{"compound": "amorphous InGaZnO4 of low density (5.24 g/cm³)", "system": "O atom (neighbours Ga at 1.80 Å (which has 4 O), Zn at 1.92 Å (4 O), Zn at 1.94 Å (2 O); 2.68 Å from the defect) at an O vacancy (charge 0; the missing O was bonded to 1 Ga and 2 Zn; nearest metals Zn at 1.4 Å, Zn at 1.6 Å, Ga at 1.6 Å, Zn at 3.5 Å and Ga at 3.6 Å), 1 eV broadening, energy scale calibrated to ZnO's measured peak", "method": "r2SCAN with half a core hole", "remark": "not checked against measurements; a learned potential made the glass", "peak cross-section of the O K-edge absorption (1st of 2 peaks) [Mb]": 0.97, "peak cross-section of the O K-edge absorption (2nd of 2 peaks) [Mb]": 1.13}
{"compound": "CHC(a) → CH(a) + C(a) on Ru(0001) precovered with 3.9 × 10¹⁴ N atoms/cm²", "system": "1.02 nm² surface supercell", "method": "harmonic transition-state theory on RPBE//rev-vdW-DF2", "remark": "the layer rearranges into a higher form than its reference, and a lower one may exist; the search may have missed a lower arrangement of the layer", "log10 of the forward rate constant in s⁻¹ (200 °C)": 0.2, "log10 of the forward rate constant in s⁻¹ (300 °C)": 2.4, "log10 of the forward rate constant in s⁻¹ (400 °C)": 4.0, "log10 of the backward rate constant in s⁻¹ (300 °C, per site at unit coverages)": 5.1}
{"compound": "reaction Ti(N(CH3)2)2Cl2* → Ti(CH3NCH2)(N(CH3)2)Cl2* + H* on Al-terminated Al3Ti(110)", "method": "harmonic transition-state theory on r2SCAN+rVV10//rev-vdW-DF2", "remark": "the same calculation in rev-vdW-DF2 missed its lab check on barriers", "log10 of the forward rate constant in s⁻¹ (200 °C)": -2.9, "log10 of the forward rate constant in s⁻¹ (300 °C)": -0.1, "log10 of the forward rate constant in s⁻¹ (400 °C)": 1.9, "log10 of the backward rate constant in s⁻¹ (300 °C, per site at unit coverages)": 3.4, "log10 of the reaction probability per collision from the gas (300 °C)": -2.2}
{"compound": "unimolecular decomposition of SiBrI(g) to SiBr(g) and I(g)", "method": "CCSD(T)//ωB97X-D3(BJ)", "remark": "not checked against measurements", "bond dissociation energy at 0 K [eV]": 2.82}
{"compound": "substitutional Cl on Si sites at the Σ11 (113)[1-10] STGB in fluorite CoSi2", "system": "1.07 solutes per nm² of boundary", "method": "r2SCAN + Landauer transport", "remark": "this method missed its lab check on pure metals' clean boundaries; may not be converged", "specific resistance added to the clean boundary's [fΩ m²]": 0.13, "specific resistance [fΩ m²]": 2.11, "mean electron reflection probability [%]": 62.9, "Landauer conductance per area [×10¹⁵ S/m²]": 0.2976}
{"compound": "Cu2O(100) with bridging OH at an areal density of 5.6/nm², standing in for copper's native oxide", "system": "reaction O-H* + RuO4 → O-RuO3(OH)*, 1.43 nm² surface unit cell, gas-phase pressure of 10 Pa", "method": "transition-state theory on HSE06-D3(BJ)//r2SCAN+rVV10", "remark": "r2SCAN+rVV10 missed its lab check on sticking probabilities; a lower path may exist; a structure isn't fully relaxed; an electron probably moves on adsorption; its electronic state is in doubt; the path was followed in a higher electronic state; the product can fall back, so it assumes a further step that takes 1 s", "log10 of the net rate per site in s⁻¹, ignoring competing reactions (150 °C)": 1.2, "log10 of the net rate per site in s⁻¹, ignoring competing reactions (250 °C)": 0.7, "log10 of the net rate per site in s⁻¹, ignoring competing reactions (350 °C)": -0.4, "log10 of the net rate per site in s⁻¹, ignoring competing reactions (450 °C)": -2.1}
{"compound": "tetragonal CdHf2", "space_group": "I4/mmm, No. 139", "system": "after r2SCAN structural relaxation", "method": "r2SCAN with spin–orbit coupling + Boltzmann transport with a constant mean free path", "remark": "the same calculation in r2SCAN missed its lab check", "apparent carrier density from the size of the mean Hall coefficient at 295 K [×10²² cm⁻³]": 1.22, "Hall mobility at 295 K per nm of mean free path [cm²/(V s)]": 2.92}
{"compound": "hydroxylated m-ZrO2(-111) with 4.5 × 10¹⁴ bridging OH/cm²", "system": "reaction Hf(NMe2)4 → Hf(NMe2)3* + NMe2* (Hf(NMe2)4 = tetrakis(dimethylamido)hafnium), 1.33 nm² surface unit cell", "method": "r2SCAN+rVV10", "remark": "this method missed its lab check on barriers; includes a rearrangement of the surface", "activation barrier (from the adsorbed state) [eV]": 1.32}
{"compound": "gas-phase reaction Mo(iPrCp)2H2 → Mo(iPrCp)H2 + iPrCp", "method": "a collision-limit estimate on ωB97M-V//PBE0-D3(BJ)", "remark": "not checked against measurements; unsure, as CCSD(T) disagrees; a ground state's spin is unsure", "log10 of an upper bound on the high-pressure rate constant in s⁻¹ (200 °C)": -29.7, "log10 of an upper bound on the high-pressure rate constant in s⁻¹ (300 °C)": -20.3, "log10 of an upper bound on the high-pressure rate constant in s⁻¹ (400 °C)": -13.8}
{"compound": "gas-phase reaction Al(EtCp) → Al + EtCp", "method": "RPBE//PBE0-D3(BJ)", "remark": "not checked against measurements", "reaction enthalpy at 298 K [kJ/mol]": 341.5}
{"compound": "sinoite (Si2ON2)", "system": "Ni_i", "method": "HSE06", "remark": "a lower state may be missing; this method missed its lab check on levels", "emission width at 300 K (hole capture at charge 0) [eV]": 0.86}
{"compound": "gaseous MgBr2", "system": "name: magnesium dibromide", "method": "binary-encounter-Bethe (BEB) theory on Hartree-Fock orbitals with an ωB97M-V threshold", "remark": "not checked against measurements", "total electron-impact ionization cross section at 100 eV [Å²]": 9.86, "total electron-impact ionization cross section at 200 eV [Å²]": 7.21, "total electron-impact ionization cross section at 500 eV [Å²]": 3.96, "total electron-impact ionization cross section at 1000 eV [Å²]": 2.34}
{"compound": "asymmetric Σ9 [1-10] (111)//(-1-15) tilt boundary in face-centered cubic aluminum", "method": "PBEsol + Landauer transport", "remark": "the same calculation in r2SCAN missed its lab check", "specific resistance [fΩ m²]": 0.288, "mean electron reflection probability (incident from the (111) grain) [%]": 28.7, "mean electron reflection probability (incident from the (-1-15) grain) [%]": 31.7, "Landauer conductance per area [×10¹⁵ S/m²]": 1.047}
{"compound": "gaseous ZnEt2(thf)⁺", "system": "doublet, cation of: diethyl(tetrahydrofuran)zinc", "method": "ωB97X-D3(BJ)", "highest Hirshfeld spin population on one ethyl ligand": 0.70, "Hirshfeld spin population on the tetrahydrofuran ligand": 0.01}
{"compound": "bare Mo(110)", "system": "reaction Ru(EtCp)2 → C14H17Ru* + H* (by C-H scission; Ru(EtCp)2 = bis(ethylcyclopentadienyl)ruthenium) at a full inhibitor layer of bis(dimethylamino)dimethylsilane (bound by SiMe2(NMe2)2 → SiC6H17N2* + ½ H2; 2.0 per nm²), 1.54 nm² cell", "method": "rev-vdW-DF2//r2SCAN+rVV10", "remark": "not checked against measurements; the inhibitors move aside, over an unknown barrier", "reaction energy (from the separated reactants to the adsorbed products) [eV]": -0.67}
{"compound": "amorphous In-Zn-O with In:Zn = 1:1", "system": "Zn atom (neighbours O at 1.93, 1.94, 2.05 and 2.05 Å; H at 1.87 Å; nearest metal Zn at 2.85 Å; 1.87 Å from the defect) at interstitial H (charge 0; as H on metal; nearest metals Zn at 1.7 Å, Zn at 1.9 Å, Zn at 2.5 Å, Zn at 3.1 Å and Zn at 3.1 Å)", "method": "LAK on r2SCAN geometries", "remark": "a learned potential made the glass; the structure isn't a minimum in HSE06; the isotropic part lacks core polarization; this form is never the stable one in HSE06", "isotropic ⁶⁷Zn hyperfine coupling [MHz]": -39.9, "principal ⁶⁷Zn hyperfine value (smallest in size) [MHz]": -31.5, "principal ⁶⁷Zn hyperfine value (middle in size) [MHz]": -35.8, "principal ⁶⁷Zn hyperfine value (largest in size) [MHz]": -52.4}
{"compound": "(110) surface of MgF2", "system": "top Mg atom (originally bonded to 5 F) carrying 2 H (the surface has 2 F fewer), surface unit cell of 1.58 nm²", "method": "r2SCAN+rVV10", "Bader charge of the Mg atom [e]": 1.76, "total Bader charge of the ligands [e]": -1.63, "outward displacement of the Mg atom [Å]": 0.01, "length of the Mg atom's shortest bond to the surface [Å]": 1.92, "number of the Mg atom's remaining bonds to the surface": 3}
{"compound": "reaction Co(EtCp)2* → Co(cyclo[C(CHCH3)CHCHCHCH])(EtCp)* + H* on Al/Co-terminated CoAl(110)", "method": "harmonic transition-state theory on rev-vdW-DF2", "remark": "this method missed its lab check on barriers", "log10 of the forward rate constant in s⁻¹ (200 °C)": 7.3, "log10 of the forward rate constant in s⁻¹ (300 °C)": 8.3, "log10 of the forward rate constant in s⁻¹ (400 °C)": 9.0, "log10 of the backward rate constant in s⁻¹ (300 °C, per site at unit coverages)": 0.5, "log10 of the reaction probability per collision from the gas (300 °C)": 0.0}
{"compound": "α-cristobalite SiO2(101) with 4.9 single silanols per nm²", "system": "etch step (*O)3Si(NH2) + HF(g) → (*O)3SiF + NH3(g) (HF replacing NH2), 1.63 nm² cell", "method": "transition-state theory on HSE06-D3(BJ)//r2SCAN+rVV10 with a ωB97M-V cluster correction", "remark": "r2SCAN+rVV10 missed its lab check on barriers", "log10 of the rate of crossing the barrier in s⁻¹ (from the gas at 1 Torr, per free site, 250 °C)": -1.0, "log10 of the rate of crossing the barrier in s⁻¹ (from the gas at 1 Torr, per free site, 600 °C)": 0.3, "log10 of the rate constant of crossing the barrier in s⁻¹ (from the adsorbed state, 25 °C)": -4.6, "log10 of the rate constant of crossing the barrier in s⁻¹ (from the adsorbed state, 250 °C)": 2.9, "log10 of the rate constant of crossing the barrier in s⁻¹ (from the adsorbed state, 600 °C)": 6.9}
{"compound": "amorphous In-Ga-O with In:Ga = 3:1", "system": "In atom (bonded to 5 O at 2.00 to 2.25 Å), non-defective cell, melt-quench realization 2", "method": "HSE06 on r2SCAN geometries", "remark": "such values missed their lab check, which had only other elements; a learned potential made the glass", "quadrupole coupling C_Q of ¹¹⁵In [MHz]": -129}
{"compound": "gas-phase reaction Se(OEt)2 → Se(OH)(OEt) + C2H4", "method": "PBE0-D3(BJ)", "remark": "not checked against measurements", "reaction enthalpy at 298 K [kJ/mol]": 78.5, "reaction entropy at 298 K and 1 bar [J/(mol K)]": 164}
{"compound": "the gas-phase reaction GeMe3(NiPr2) → GeHMe3 + iPrN=CMe2", "method": "CCSD(T)//PBE0-D3(BJ)", "remark": "not checked against measurements", "reaction enthalpy at 298 K [kJ/mol]": 71.4}
{"compound": "ion-pair production in the gas phase (e + GeF3Cl → GeF2Cl⁺ + F⁻ + e)", "method": "PBE0-D3(BJ)//ωB97X-D3(BJ)", "remark": "not checked against measurements", "thermochemical threshold energy at 0 K [eV]": 11.27}
{"compound": "wurtzite Al0.67Sc0.33N with Ga on 16.7% of the cation sites", "system": "stress-free, one quasi-random Al24Sc16Ga8N48 cell, single domain", "method": "PBEsol", "remark": "the same calculation in r2SCAN+rVV10 missed its lab check", "piezoelectric constant d33 [pm/V]": 23.5, "piezoelectric constant d31 [pm/V]": -8.6, "piezoelectric constant d15 [pm/V]": -2.9, "piezoelectric constant d33,f of a clamped film (along c) [pm/V]": 12.31}